## In3AlAs4 in R3m, -0.8% biaxial strain in the (0001) plane
PBE+D3(BJ) results
elastic strain energy: 1.275 meV per atom
average of the two in-plane principal stresses (tension taken as positive): -0.964 GPa

## NbSbBr in P3m1, no. 156, biaxial ε∥ = -1%, (0001) plane
AM05 results
calculated E_gap: 0.00 eV

## Y₂Sc₅N₇ in Immm, no. 71, under +3% shear between [010] and [001]
MACE-MPA-0 (machine-learned potential) results
elastic strain energy: 5.203 meV per atom
tangential stress: 4.457 GPa

## SnSiO₄ in P6₃mc, no. 186
PBE0@PBE results
calculated Eg (direct): 5.688 eV

## Sr2Fe3Au6 in R-3c
GGA-PBE results
highest spin moment of any atom: 2.680 μB

## HfSiO4 in C2/c
GGA-PBEsol results
orientationally averaged effective hole mass (harmonic average): 2.071 m_0

## Hf₂SnO₆ in P3̄m1, no. 164
GGA-PBE results
calculated E_gap: 2.38 eV

## SnSe2, sheet
SCAN results
E_vac − E_CBM: 5.26 eV

## Ba₃Zr₂Te₇ in I4/mmm, no. 139
GGA-PBE results
average volume per atom: 37.9 Å³ per atom

## Rb₂WCl₆ in Fm3̄m, no. 225
GGA-PBE results
compression modulus: 11 GPa

## Sn3Si5 in Pm
PET-OMAD-S (machine-learned potential) results
min. optical phonon freq. at Γ (imag. as negative): 54.00 cm⁻¹

## Au₂CuInSn₄ in P2/m, no. 10, ε = +2.25% along [100], all other strain components zero
r²SCAN results
average nearest-neighbor distance: 2.782 Å
d_min(In–first shell): 2.815 Å
longest In bond length in the first coordination shell: 3.232 Å